Compound  Space group  Functional  Formation energy [eV atom⁻¹]
Lu3TlC  Pm-3m  r²SCAN  -0.6